* In5MnPt6 in Immm: PBEsol volume 16.9 Å³/atom